Compound & Symmetry & System & Functional & Co self-force constant along the softest principal axis [eV/Å²] & on-site IFC of Co (intermediate axis) [eV/Å²] & Co self-force constant along the stiffest principal axis [eV/Å²] \\
\hline
2H-aluminium nitride & - & Co on the Al site (Co_Al), charge +1, 5 unpaired electrons & r2SCAN & 18.2 & 20.9 & 20.9 \\
wurtzite ZnO & P63mc & Co on Zn's site, neutral, 3 unpaired electrons & r2SCAN & 10.9 & 11.7 & 11.7 \\